Calculations on cubic perovskite KYbF3 (space group Pm-3m) with HSE06+BSE yield an extinction coefficient k at 193 nm of 0.000. Calculations on Sr3ZnO4 (space group Amm2) with PBEsol yield an extinction coefficient k at 193 nm of 1.099. With r2SCAN, we obtain for Cs4Pb2Cl4IBr3 (space group Amm2) (remark: doubtful) an extinction coefficient k at 193 nm of 0.651. Calculations on PtGa₂SrO₆ (space group R3̄) with PBEsol yield an extinction coefficient k at 193 nm of 1.346. With PBEsol, we obtain for MgBi2O6 (space group P42/mnm) (+2% biaxial strain in the (001) plane) (remark: doubtful: two programs disagree under PBEsol) an extinction coefficient k at 193 nm of 0.832. With r2SCAN, we obtain for GaHgIr₂ (space group P4₂/mmc) an extinction coefficient k at 193 nm of 2.286. Calculations on Ta₂ZnO₆ (space group P4₂/mnm) (+1.5% biaxial strain in the (100) plane) with PBEsol (remark: doubtful: two programs disagree under PBEsol) yield an extinction coefficient k at 193 nm of 1.256. Calculations on Lu₂S₃ (space group Fddd) with mBEEF (remark: doubtful) yield an extinction coefficient k at 193 nm of 1.396.